Ti2Fe3As2 [R3m]; r²SCAN; conduction-band effective mass: 8.20 m0
C16H19IO3S [P-1]; r²SCAN+rVV10; conduction-band effective mass: 3.10 m0
OsAl2 [I4/mmm]; r²SCAN; conduction-band effective mass: 0.68 m0
AcPdBr [P-3m1]; r²SCAN+rVV10; conduction-band effective mass: 2.90 m0
TlBeBr3 [C2/m]; r²SCAN+rVV10; conduction-band effective mass: 0.52 m0
Ba2EuPaO6 [P21/c]; r²SCAN; conduction-band effective mass: 14.00 m0
Cs2ZrAs2O6 [P-3m1]; r²SCAN; conduction-band effective mass: 1.30 m0
K3Nb3O6(BO3)2 [P-62m]; r²SCAN; conduction-band effective mass: 0.63 m0
LaCuPuS4 [P-1]; r²SCAN; conduction-band effective mass: 11.00 m0
C14H12O2Se [C2/c]; r²SCAN+rVV10; conduction-band effective mass: 4.10 m0
cubic HgF2; r²SCAN; conduction-band effective mass: 0.32 m0
C21H13N3O2 [P-1]; r²SCAN+rVV10; conduction-band effective mass: 9.10 m0